Simulation summary

CoCd3In8Sn4As16 (I-4m2); r2SCAN+rVV10; largest atomic magnetic moment: 2.18 Bohr magnetons; μ$_{0M}$: 0.00 T; FM stabilisation energy against the most favourable competing order: -36 meV per magnetic atom
monoclinic RuSb$_{3}$O$_{7}$ (C2); r2SCAN+rVV10 (remark: the magnetic order is undecided); largest atomic magnetic moment: 0.57 Bohr magnetons; μ$_{0M}$: 0.08 T
monoclinic VP$_{2}$O$_{7}$ (C2/c); r2SCAN+U (remark: the magnetic order is undecided); largest atomic magnetic moment: 0.72 Bohr magnetons; μ$_{0M}$: 0.00 T; FM stabilisation energy against the most favourable competing order: 0.0 meV per magnetic atom
CrTiTaO6 (P42nm); r2SCAN+U; largest atomic magnetic moment: 2.43 Bohr magnetons; μ$_{0M}$: 0.00 T; FM stabilisation energy against the most favourable competing order: -3 meV per magnetic atom
CaMn2O4 (Pbcm); HSE06 hybrid DFT; largest atomic magnetic moment: 3.27 Bohr magnetons; μ$_{0M}$: 0.00 T; FM stabilisation energy against the most favourable competing order: -45 meV per magnetic atom; vs measured: ordered moment 3.6 μB (orthorhombic, for Mn, 4.2 K)
hexagonal Sc$_{6}$RuBi$_{2}$ (P$\bar{6}$2m); r2SCAN meta-GGA (remark: the magnetic order is undecided); largest atomic magnetic moment: 0.19 Bohr magnetons; μ$_{0M}$: 0.04 T; magnitude of the spin polarization at the Fermi level: 28 %; FM stabilisation energy against the most favourable competing order: -5 meV per magnetic atom
Fe9Ir3B4 (Pm); r2SCAN meta-GGA; largest atomic magnetic moment: 2.78 Bohr magnetons; μ$_{0M}$: 1.67 T; magnitude of the spin polarization at the Fermi level: 51 %; FM stabilisation energy against the most favourable competing order: 19 meV per magnetic atom
rhombohedral Cd$_{3}$Zn$_{12}$VSe$_{16}$ (R3m); r2SCAN meta-GGA (remark: the magnetic order is undecided); largest atomic magnetic moment: 2.38 Bohr magnetons; μ$_{0M}$: 0.05 T; FM stabilisation energy against the most favourable competing order: -1 meV per magnetic atom
hexagonal CoRu$_{7}$ (P$\bar{6}$m2); r2SCAN meta-GGA; largest atomic magnetic moment: 1.44 Bohr magnetons; μ$_{0M}$: 0.00 T; magnitude of the spin polarization at the Fermi level: 0.00 %; FM stabilisation energy against the most favourable competing order: -39 meV per magnetic atom
monoclinic W$_{7}$MoSi$_{16}$O$_{48}$ (C2); r2SCAN+U (remark: the magnetic order is undecided); largest atomic magnetic moment: 1.11 Bohr magnetons; μ$_{0M}$: 0.21 T; FM stabilisation energy against the most favourable competing order: 0.0 meV per magnetic atom
tetragonal HfNi$_{4}$As$_{2}$ (P4$_{2}$/mnm); r2SCAN meta-GGA (remark: the magnetic order is undecided); largest atomic magnetic moment: 0.09 Bohr magnetons; μ$_{0M}$: 0.05 T; magnitude of the spin polarization at the Fermi level: 4 %; FM stabilisation energy against the most favourable competing order: 0.0 meV per magnetic atom
MnCrF5 (C2/c); r2SCAN+U (remark: the magnetic order is undecided); largest atomic magnetic moment: 4.18 Bohr magnetons; μ$_{0M}$: 1.03 T; FM stabilisation energy against the most favourable competing order: 0.0 meV per magnetic atom
triclinic Mn$_{13}$Fe$_{2}$ (P$\bar{1}$); r2SCAN meta-GGA; largest atomic magnetic moment: 3.71 Bohr magnetons; μ$_{0M}$: 0.00 T; magnitude of the spin polarization at the Fermi level: 0.00 %
trigonal Mn$_{2}$HfSe$_{6}$ (P$\bar{3}$m1); r2SCAN+U (remark: the magnetic order is undecided); largest atomic magnetic moment: 3.80 Bohr magnetons; μ$_{0M}$: 0.32 T; magnitude of the spin polarization at the Fermi level: 96 %; FM stabilisation energy against the most favourable competing order: 0.0 meV per magnetic atom
triclinic Ti$_{7}$Nb(CO$_{3}$)$_{16}$ (P$\bar{1}$); r2SCAN meta-GGA (remark: the magnetic order is undecided); largest atomic magnetic moment: 0.06 Bohr magnetons; μ$_{0M}$: 0.01 T; magnitude of the spin polarization at the Fermi level: 30 %
monoclinic RhBe$_{16}$Sn$_{15}$As$_{32}$ (P2); r2SCAN meta-GGA; largest atomic magnetic moment: 0.25 Bohr magnetons; μ$_{0M}$: 0.00 T; FM stabilisation energy against the most favourable competing order: -20 meV per magnetic atom
tetragonal LaMnCuP$_{2}$ (I$\bar{4}$m2); r2SCAN meta-GGA; largest atomic magnetic moment: 3.45 Bohr magnetons; μ$_{0M}$: 0.00 T; magnitude of the spin polarization at the Fermi level: 0.00 %; FM stabilisation energy against the most favourable competing order: -175 meV per magnetic atom
cubic Ni$_{3}$Sb (Pm$\bar{3}$m); r2SCAN meta-GGA (remark: the magnetic order is undecided); largest atomic magnetic moment: 0.13 Bohr magnetons; μ$_{0M}$: 0.09 T; magnitude of the spin polarization at the Fermi level: 21 %; FM stabilisation energy against the most favourable competing order: 1 meV per magnetic atom
monoclinic vanadium tetraphosphide (VP$_{4}$) (C2/c); r2SCAN meta-GGA; largest atomic magnetic moment: 1.64 Bohr magnetons; μ$_{0M}$: 0.00 T; FM stabilisation energy against the most favourable competing order: -152 meV per magnetic atom
rhombohedral TcCo$_{2}$Al$_{4}$ (R$\bar{3}$m); r2SCAN meta-GGA; largest atomic magnetic moment: 1.06 Bohr magnetons; μ$_{0M}$: 0.00 T; magnitude of the spin polarization at the Fermi level: 0.00 %; FM stabilisation energy against the most favourable competing order: -13 meV per magnetic atom
monoclinic Zn$_{2}$Co$_{3}$O$_{8}$ (C2/m); r2SCAN meta-GGA (remark: the magnetic order is undecided); largest atomic magnetic moment: 0.71 Bohr magnetons; μ$_{0M}$: 0.28 T; magnitude of the spin polarization at the Fermi level: 100 %; FM stabilisation energy against the most favourable competing order: 5 meV per magnetic atom
orthorhombic Ta$_{2}$Ni$_{3}$Ru$_{3}$ (Pmmm); r2SCAN meta-GGA (remark: the magnetic order is undecided); largest atomic magnetic moment: 0.16 Bohr magnetons; μ$_{0M}$: 0.05 T; magnitude of the spin polarization at the Fermi level: 0.00 %; FM stabilisation energy against the most favourable competing order: 1 meV per magnetic atom
hexagonal Ta$_{2}$W$_{3}$N$_{6}$ (P6$_{3}$/mcm); r2SCAN meta-GGA; largest atomic magnetic moment: 0.24 Bohr magnetons; μ$_{0M}$: 0.00 T; magnitude of the spin polarization at the Fermi level: 0.00 %; FM stabilisation energy against the most favourable competing order: -12 meV per magnetic atom
monoclinic GaMoO$_{3}$ (C2/c); r2SCAN+U; largest atomic magnetic moment: 1.76 Bohr magnetons; μ$_{0M}$: 0.00 T